{"formula": "LiAgSe", "sg": "F-43m", "case": "on the lattice of LiAgS", "xc": "MACE-MPA-0 (machine-learned potential)", "v_L (polycrystal) [km/s]": 4.028, "polycrystalline shear wave velocity [km/s]": 1.489, "Θ_D (elastic) [K]": 190.8}